| Compound | Space group | Theory | Result |
|---|---|---|---|
| monoclinic K₂CaCu₆O₂(AsO₄)₄ | C2, no. 5 | r²SCAN+U | mean Bader charge on potassium atoms 0.89 e; mean Bader charge on calcium atoms 1.67 e; mean Bader charge on copper atoms 1.24 e; mean Bader charge on arsenic atoms 2.79 e; mean Bader charge on oxygen atoms -1.23 e |
| LiAc3Mn2O9 | P-3m1 | r²SCAN+U | unsigned quadrupole coupling constant (QCC) of Mn 2.78 MHz; highest pure quadrupole resonance frequency of manganese 0.833 MHz |
| monoclinic SrLaAgTe₃ | C2/m, no. 12 | r²SCAN+rVV10 shifted to the HSE06 gap | n (λ = 589 nm, E at 33° to a) 3.26; refractive index for 589 nm light polarised parallel to the b-axis 3.31; index of refraction at 589 nm for light polarized 46° from the c-axis 3.42 |
| orthorhombic Ti₂Mo₃Si₃ | Ibam, no. 72 | r2SCAN meta-GGA | Ti 3d partial density of states at the Fermi level per eV per Ti atom 0.79; Mo 4d partial density of states at the Fermi level per eV per Mo atom 0.70; Si 3p partial density of states at the Fermi level per eV per Si atom 0.12 |
| monoclinic V₂W₃Mo₂ | C2/m, no. 12 | r2SCAN meta-GGA | V 3d partial density of states at the Fermi level per eV per V atom 0.57; W 5d partial density of states at the Fermi level per eV per W atom 0.29; Mo 4d partial density of states at the Fermi level per eV per Mo atom 0.30 |
| MgMnV4O12 | C2 | r²SCAN+U shifted to the HSE06 gap | refractive index extrapolated to infinite wavelength 2.09; high-frequency dielectric constant 4.39; n at 589 nm 2.21; birefringence Δn at long wavelengths 0.139; birefringence value (Δn) at λ = 589 nm 0.173; Abbe number 9.5 |
| cubic HfNi₄Ga | F4̄3m, no. 216 | r2SCAN meta-GGA | spectral reflectance R(λ) at 450 nm 54 %; spectral reflectance R(λ) at 550 nm 51 %; spectral reflectance R(λ) at 633 nm 53 %; spectral reflectance R(λ) at 650 nm 53 % |
| monoclinic NaAgMnTe₃ | P2₁/m, no. 11 | r²SCAN+rVV10 | cell volume per atom 26.1 Å³/atom |
| Mg3Pd2Sn3 | Cmcm | r2SCAN meta-GGA | minimum Pd–Sn interatomic distance 2.66 Å; minimum Mg–Pd interatomic distance 2.83 Å; minimum Mg–Sn interatomic distance 2.84 Å |
| orthorhombic Cs₂NiWS₄ | Fddd, no. 70 | r²SCAN+rVV10 | cell volume per atom 28.4 Å³/atom |
| triclinic C₂₂H₁₆F₆N₄O₈S₂U | P1̄, no. 2 | r²SCAN+rVV10 | m* of holes at 3° from the a-axis 1.4 m0; m*h (8° off [011]) 17 m0 |
| monoclinic Pd₈Ga₂Bi | C2/m, no. 12 | r2SCAN meta-GGA | average Bader volume of Pd 16.5 Å^3; average Bader volume of Ga 11.2 Å^3; average Bader volume of Bi 19.8 Å^3 |
| rhombohedral CsAmTe₂ | R3̄m, no. 166 | r²SCAN+rVV10 | bandgap calculated with spin–orbit coupling (SOC) 0.00 eV |
| trigonal RbV₃Cl₁₂ | P3̄, no. 147 | r²SCAN+U+rVV10 | ΔHf -1.36 eV atom⁻¹ |
| cubic Sc₆Pt₁₃In₄ | Im3̄m, no. 229 | r2SCAN meta-GGA | Sc 3d partial density of states at the Fermi level per eV per Sc atom 0.73; Pt 5d partial density of states at the Fermi level per eV per Pt atom 0.25; In 5s partial density of states at the Fermi level per eV per In atom 0.066; In 5p partial density of states at the Fermi level per eV per In atom 0.50 |
| hexagonal TiMn₂GaC₂ | P6₃/mmc, no. 194 | r2SCAN meta-GGA | mean Bader charge on titanium atoms 1.70 e; mean Bader charge on manganese atoms 0.87 e; mean Bader charge on gallium atoms -0.30 e; mean Bader charge on carbon atoms -1.57 e |
| Li4MgCdSn2 | P-4m2 | r2SCAN meta-GGA | ΔHf -0.38 eV atom⁻¹ |
| monoclinic C₁₅H₁₅CuNO₅ | P2₁, no. 4 | r²SCAN+rVV10 | valence band effective density of states Nv at 300 K 8.1e+20 cm^-3; energy separation to the next valence band of the same spin 0.00 eV; energy distance to the opposite-spin VBM 0.08 eV |
| monoclinic Ca₅SeS₄ | C2/m, no. 12 | r2SCAN meta-GGA | hydrostatic pressure coefficient of the energy gap -40.1 meV/GPa; theoretical derivative of the band gap with respect to ln V 2.37 eV; theoretical volume deformation potential of the minimum direct band gap 1.48 eV; bulk modulus B 59.3 GPa |
| hexagonal LaNi₃Ga₂ | P6/mmm, no. 191 | r2SCAN meta-GGA | average Bader volume of La 20.8 Å^3; average Bader volume of Ni 14.8 Å^3; average Bader volume of Ga 14.1 Å^3 |
| TiIrCu | Cmcm | r2SCAN meta-GGA | Vzz(Ti) 2.58 ×10²¹ V/m²; asymmetry parameter of the electric field gradient at Ti 0.21; unsigned quadrupole coupling constant (QCC) of Ti 15.4 MHz; highest pure quadrupole resonance frequency of titanium 3.29 MHz; Vzz(Cu) 4.08 ×10²¹ V/m²; asymmetry parameter of the electric field gradient at Cu 0.03 |
| triclinic LiFeV(PO₄)₂F₂ | P1, no. 1 | r²SCAN+U | ΔHf -2.52 eV atom⁻¹ |
| rhombohedral Na₃NpCl₆ | R3̄, no. 148 | r²SCAN+rVV10 | electron effective mass for density of states calculations 26 m0; effective density of states in the conduction band at 300 K 3.4e+21 cm^-3; energy difference from the first conduction band to the next with the same spin 0.17 eV; energy separation to the opposite-spin conduction band minimum 0.78 eV; valence-band hole effective mass 30 m0; density-of-states mass md* for holes 10 m0 |
| orthorhombic FrY₂CuS₄ | Cmcm, no. 63 | r2SCAN meta-GGA | conduction-band effective mass 0.65 m0 |